{"compound": "Tl3Au5S4", "space_group": "R-3m", "method": "DFT-r2SCAN", "net moment [μB/atom]": 0.00}
{"compound": "CaCu2SnGeTe4", "space_group": "No. 160", "method": "r2SCAN+rVV10", "net moment [μB/atom]": 0.00}
{"compound": "Na2SrCu3Sb3", "space_group": "No. 193", "method": "r2SCAN+rVV10", "net moment [μB/atom]": 0.00}
{"compound": "chromium tetraboride", "space_group": "No. 71", "method": "DFT-r2SCAN", "net moment [μB/atom]": 0.00}
{"compound": "Zn2Si2AsP3", "space_group": "No. 5", "method": "DFT-r2SCAN", "net moment [μB/atom]": 0.00}
{"compound": "potassium metaantimonate", "space_group": "No. 63", "method": "DFT-r2SCAN", "net moment [μB/atom]": 0.00}
{"compound": "Hf3Be2C4", "space_group": "No. 15", "method": "DFT-r2SCAN", "net moment [μB/atom]": 0.00}
{"compound": "Ac2HPO2", "space_group": "No. 44", "method": "r2SCAN+D4", "net moment [μB/atom]": 0.00}
{"compound": "Ti2ONF2", "space_group": "No. 123", "method": "DFT-r2SCAN", "net moment [μB/atom]": 0.00}
{"compound": "HfP2S6", "space_group": "R3", "method": "r2SCAN+rVV10", "net moment [μB/atom]": 0.00}
{"compound": "Zn2TeS", "space_group": "No. 8", "method": "DFT-r2SCAN", "net moment [μB/atom]": 0.00}
{"compound": "Na6Cu3ZrTi2O12", "space_group": "No. 12", "method": "DFT-r2SCAN", "net moment [μB/atom]": 0.00}